Simulation summary

We ran r²SCAN on V_Se^{0} in Sr2Cu(HSeO3)2(SeO3)2 (P-1) (Wyckoff 2i, x = 0.2, y = 0.55, z = 0.78, selenium-rich growth) and found that its defect formation enthalpy ΔH_f is 4.7 eV.
When O_i in sodium zinc orthophosphate (P2_1/c) is calculated with r²SCAN with HSE06 band edges, the (0/+) thermodynamic transition level above the valence band edge is 0.81 eV, the (0/+) thermodynamic transition level below the conduction band edge is 5.06 eV, the (2-/-) thermodynamic transition level above the valence band edge is 4.31 eV and the (2-/-) thermodynamic transition level below the conduction band edge is 1.56 eV.
When Ti3GeO8 (C222) is calculated with r²SCAN with HSE06 band edges (remark: only lower bounds), the p-type limit of E_F − E_V is 1.81 eV and the depth of the n-type pinning level below E_C is 0.02 eV.
We ran r²SCAN+U on Ni and V on each other's sites in NiVF6 (P-1) (charge: 0) and found that its energy cost of swapping two nearby atoms is 2.32 eV.
When a dilute Al solute in ordered Hf0.125Ti0.875N (Fm-3m) is calculated with r²SCAN (remark: it replaces Hf), the E_sol at the solubility limit is 0.79 eV and the volume change is -6.6 Å³ per solute atom.
When a (0 0 1)-oriented Ti5S8 surface (C2/m) (terminated by 2 S, with 3 Ti beneath) is calculated with r²SCAN, the work function Φ is 4.7 eV.
We ran HSE on the (10-11) surface of hexagonal WSi2 (P6222) (ending in half a plane of Si over Si, from the bulk band edges) and found that its electron affinity (EA) is 3.9 eV.
When a (0 1 0)-oriented Ta3MnRu4 surface (Pmmm) (Ta2Ru2-terminated, with TaMnRu2 beneath) is calculated with r²SCAN, the work function Φ is 4.8 eV.